First-principles data

Formula  Case  Method  Remark  Shortest bond from adsorbate F to surface Cu [Å]  Largest adsorption-induced change in Sn-F bond length [Å]
SnF4 adsorbed on bare Cu(111)  coverage 1.14 per nm², intact  r2SCAN+rVV10  partly dissociated, with a bond stretched by over 18%  2.01  0.340